DFT results

crystal & case & theory & remark & number of contacts per unit area between film N and electrode Ti atoms [per nm²] & shortest N(film)–Ti(electrode) distance [Å] & ⟨d⟩ of N(film)–Ti(electrode) contacts [Å] & number of contacts per unit area between film Al and electrode Ti atoms [per nm²] & shortest Al(film)–Ti(electrode) distance [Å] & ⟨d⟩ of Al(film)–Ti(electrode) contacts [Å] \\
\hline
capacitor at V = 0 (film: wurtzite AlN (0001), both electrodes: TiN (111) with Ti termination) & 8 cation planes thick, rock-salt TiN strained to fit the film, abrupt single-domain model, with 1/3 N removed for each outermost cation at its top interface, polarized toward the top interface, at the interface that the polarization points away from & r2SCAN+rVV10 & not checked against measurements & 12.0 & 2.04 & 2.04 & 36.0 & 3.17 & 3.17 \\